{"formula": "bare Ru(0001) surface", "case": "reaction Hf(MeCp)2Me(OMe) → Hf(MeCp)2(OMe)* + Me* (Hf(MeCp)2Me(OMe) = methoxo(methyl)bis(methylcyclopentadienyl)hafnium) at a full inhibitor layer of ethanol (bound by EtOH → C2H5O* + ½ H2; 5.7 per nm²), A = 1.57 nm² per cell", "xc": "r²SCAN+rVV10", "remark": "not checked against measurements; an unconfirmed saddle; the inhibitors move aside, over an unknown barrier", "saddle-point energy relative to the isolated reactants [eV]": 1.84, "E_TS − E_IS, with the adsorbed state as initial state (IS) [eV]": 2.44, "change in transition-state energy due to the inhibitor (inhibited − uninhibited, most favorable site on each) [eV]": 3.55}
{"formula": "single Rh adatom on a free-standing pristine 1T-PtS2 monolayer", "case": "at the relaxed adatom position", "xc": "r²SCAN+rVV10", "QTAIM charge of Rh [e]": 0.35, "Hirshfeld magnetic moment of Rh [μB]": 0.81, "total magnetic moment [μB]": 1, "nearest-neighbour Rh–S distance [Å]": 2.32, "nearest-neighbour Rh–Pt distance [Å]": 2.72}
{"formula": "the gas-phase dissociative electron attachment e⁻ + CuH(dmap) → CuH⁻ + dmap", "case": "dmap: 1-dimethylamino-2-propoxo", "xc": "r²SCAN-D4//ωB97X-D3(BJ)", "remark": "not checked against measurements", "reaction threshold energy from thermochemistry at 0 K [eV]": 2.20}
{"formula": "AlClF2 on Al/Ir-terminated IrAl(110)", "xc": "detailed balance with unit sticking on r²SCAN+rVV10//rev-vdW-DF2", "remark": "the same calculation in rev-vdW-DF2 missed its lab check on binding energies", "common logarithm of the desorption rate coefficient k_des in s⁻¹ at 200 °C": -8.1, "common logarithm of the desorption rate coefficient k_des in s⁻¹ at 300 °C": -3.6, "common logarithm of the desorption rate coefficient k_des in s⁻¹ at 400 °C": -0.6}
{"formula": "dissociation of HCN* into CH* and N* on the Si-terminated HfSi(210) surface (lattice parameters b < c < a)", "xc": "harmonic transition-state theory on optB88-vdW//rev-vdW-DF2", "remark": "the same calculation in rev-vdW-DF2 missed its lab check on barriers", "log10 of the forward rate coefficient in s⁻¹ at 200 °C": 5.9, "log10 of the forward rate coefficient in s⁻¹ at 300 °C": 7.2, "log10 of the forward rate coefficient in s⁻¹ at 400 °C": 8.1, "log10 of the reverse reaction rate per site in s⁻¹ at unit coverages and 300 °C": -1.8, "log10 of the reactive sticking probability at 300 °C": 0.0}
{"formula": "beta-silicon nitride", "case": "nitrogen–silicon divacancy (Vac_N–Vac_Si), charge -1, on the N site with 3 Si at 1.73 Å and the N site with 3 Si at 1.73 to 1.74 Å, atom: N with 2 Si at 1.63 Å, 1.8 Å from the defect", "xc": "HSE06 ΔSCF on r²SCAN geometries", "remark": "such values missed their lab check", "N 1s binding energy shift with respect to the corresponding site in the pristine bulk [eV]": -3.07, "ΔE_B(N 1s) relative to the perfect-crystal N site average [eV]": -2.97}
{"formula": "amorphous HfO2 with 6.7 OH per nm²", "case": "trichloro(cyclopentadienyl)hafnium adsorbed on a full inhibitor layer of (dimethylamino)trimethylsilane (bound by SiMe3(NMe2) + H* → SiC3H9* + C2H7N; 2.5 per nm²), less one molecule per cell,, 1.19 nm² cell", "xc": "HSE06-D3(BJ)//r²SCAN+rVV10", "remark": "not checked against measurements; includes a rearrangement of the surface; one patch of a glass that a learned potential made", "energy change on adsorption of the intact molecule (negative if bound) [eV]": -1.51}
{"formula": "gas-phase dissociative electron attachment e⁻ + AlMe3(NH3) → AlMe3⁻ + NH3", "xc": "CCSD(T)//ωB97X-D3(BJ)", "remark": "not checked against measurements", "reaction threshold energy from thermochemistry at 0 K [eV]": 1.02}
{"formula": "Al_3 cluster adsorbed on a freestanding MoS2 monolayer with a top-side S vacancy concentration of 1/16", "case": "lowest-energy geometry found, no chemical reaction with the support", "xc": "rev-vdW-DF2", "remark": "the same calculation in r2SCAN+rVV10 missed its lab check; a much lower form may have been missed; a cluster changed between flat and heaped in this method; the flat form isn't level", "excess energy per atom relative to the bulk metal [eV]": 0.56, "average binding energy per atom of the supported cluster, free-atom reference (positive = bound) [eV]": 2.78}
{"formula": "nickel monosilicide", "sg": "Pmmn, #59", "case": "relaxed using the r2SCAN functional, a the shortest axis and c the longest", "xc": "LAK + Boltzmann transport with a constant mean free path", "remark": "not checked against measurements", "transverse orbital magnetoresistance ratio averaged over three axes for field times mean free path of 100 T nm [%]": 0.73, "transverse orbital magnetoresistance ratio averaged over three axes for field times mean free path of 1000 T nm [%]": 31, "longitudinal orbital MR (three-axis average, field × mean free path = 100 T nm) [%]": 0.41, "longitudinal orbital MR (three-axis average, field × mean free path = 1000 T nm) [%]": 13}
{"formula": "the reaction CH3CH(CH3)OH* → CH3CH(CH2)OH* + H* on Rh(111) precovered with 9.9 CO per nm²", "case": "1.01 nm² cell", "xc": "harmonic transition-state theory on RPBE//rev-vdW-DF2", "remark": "any barrier to entering the layer is left out; may be too fast, as any rise to the separated fragments isn't counted", "log₁₀ of the reaction probability per gas-surface collision at 300 °C, without blocking by the layer": -24.5}
{"formula": "rupture of the Si–N bond of Si(NH2)2F-NHSiH3 (a model cluster for silicon nitride) by a water molecule with the aid of ethane-1,2-diamine in aqueous solution", "case": "3 additional explicit water molecules, 1 M etchant, associative mechanism", "xc": "LC-ωPBE-D3(BJ)/SMD//B3LYP-D4", "remark": "this method missed its lab check; in ωB97M-V/SMD it lies below a neighboring minimum, so is no barrier from that side", "ΔG(TS4) vs. separated reactants (Si–N cleavage, 25 °C) [kJ mol⁻¹]": 18.0}
{"formula": "gas-phase reaction CH3CH2CH2CH2CH3 → CH3CH2CH2CHCH2 + H2", "xc": "optB88-vdW//PBE0-D3(BJ)", "remark": "not checked against measurements", "heat of reaction, ΔH, at 298 K [kJ mol⁻¹]": 114.1}
{"formula": "α-quartz SiO2", "sg": "P3221", "case": "B on Si's site next to interstitial F, charge -1, spin 1/2, about C1 symmetry, nucleus: O with 2 Si at 1.66 to 1.84 Å, part of the defect and with the most spin", "xc": "r²SCAN on HSE06 geometries", "atomic spin population (Voronoi partitioning) [electrons]": 0.508}
{"formula": "C–Pb pair (neutral atoms, isolated)", "case": "lowest state found, classical two-body scattering using the repulsive portion of V(R), COM collision energy", "xc": "scalar-relativistic MP2", "remark": "not checked against measurements", "transport cross-section σ_tr at E = 100 eV [Å²]": 2.98, "transport cross-section σ_tr at E = 300 eV [Å²]": 1.76, "transport cross-section σ_tr at E = 1000 eV [Å²]": 0.884, "transport cross-section σ_tr at E = 3000 eV [Å²]": 0.409}
{"formula": "the gas-phase dissociative ionization e⁻ + HfF(NH3) → HfF⁺ + NH3 + 2 e⁻", "xc": "r²SCAN-D4//ωB97X-D3(BJ)", "remark": "not checked against measurements", "reaction threshold energy from thermochemistry at 0 K [eV]": 8.01}
{"formula": "single Cu adatom on the Co(0001) surface whose outermost layer is one-quarter Ru", "xc": "transition-state theory on r²SCAN+rVV10 with RPBE's prefactor", "remark": "not checked against measurements; the added element's arrangement is assumed", "single-path hopping rate in the most favourable direction at 25 °C [s⁻¹]": 7.2e+08, "single-path hopping rate in the most favourable direction at 100 °C [s⁻¹]": 3.4e+09, "single-path hopping rate in the most favourable direction at 250 °C [s⁻¹]": 2e+10, "single-path hopping rate in the most favourable direction at 400 °C [s⁻¹]": 5.3e+10}
{"formula": "breakdown of CCHCC already adsorbed on tungsten (110) into CHC* and C2*", "xc": "rev-vdW-DF2", "TS bond distance of the cleaving C–C bond [Å]": 1.80, "imaginary frequency of the transition state (magnitude, rigid slab) [cm-1]": 284, "net Bader charge of the adsorbate at the transition state [e]": -2.58, "ΔZPE‡ (forward) [eV]": -0.04}
{"formula": "Ir(111), with a quarter layer of O in fcc hollows (2×2)", "case": "N atom (in C6H19N3Si; bonded to H, 2 C and Si) of reacted SiH(NMe2)3 (rearranged), coverage 0.98 per nm²", "xc": "RPBE ΔSCF on r²SCAN+rVV10 geometries", "remark": "its lab check passed, but had no case like this; other products may be lower; the hole is probably overscreened in this small cell", "E_B(N 1s) (E_F = 0, calibrated to one experimental line) [eV]": 400.83}
{"formula": "cubic aluminum arsenide", "case": "Pb-on-Al substitution (Pb_Al)", "xc": "HSE06", "remark": "spin-orbit coupling matters here, and is left out; a lower state may be missing; this method missed its lab check", "(+/0) CTL above the VBM [eV]": 1.60, "(+/0) CTL below the CBM [eV]": 0.49, "(0/-) CTL above the VBM [eV]": 1.95, "(0/-) CTL below the CBM [eV]": 0.14}
{"formula": "bare hexagonal La2O3(0001)", "case": "reaction La(hfac)2* + Hhfac(g) → La(hfac)3* + H* (on O) at a top La atom (originally bonded to 6 O), 1.20 nm² cell", "xc": "rev-vdW-DF2//r²SCAN+rVV10", "remark": "not checked against measurements; a state may be metastable; crowded by its periodic images", "ΔE of ligand uptake [eV]": -1.87}
{"formula": "sapphire (alumina)", "case": "Sr-on-Al substitution (Sr_Al), charge state -1, off-center Sr, free-carrier scattering neglected, defect concentration 1×10²⁰ cm⁻³, directionally averaged", "xc": "r²SCAN + T-matrix and Boltzmann transport", "remark": "this method missed its lab check on dopants that give free carriers; the defect's scattering is probably a little low", "phonon thermal conductivity at room temperature with defect-induced force-constant changes but no mass difference [W m⁻¹ K⁻¹]": 31.6}
{"formula": "reaction Ti(N(CH3)2)* → Ti(CH3NCH2)* + H* on Al-terminated Al3Ti(110)", "xc": "r²SCAN+rVV10//rev-vdW-DF2", "remark": "this method puts whole depositions too far uphill; the program warned about an electronic state", "energy change of the surface reaction, each species adsorbed on its own [eV]": 0.14}
{"formula": "ZnO:Mg (P63mc, [Mg] = 1.2×10²¹ cm⁻³, 2.78% of Zn sites)", "case": "neutral dopants on a regular lattice, r2SCAN cell of the dopant-free crystal, SOC off", "xc": "LAK on r²SCAN geometries", "remark": "not checked against measurements", "cell volume times rms matrix element of the dopant potential between conduction states separated by 0.60 Å⁻¹ and lying 1.05 eV from the band edge [eV Å³]": 23}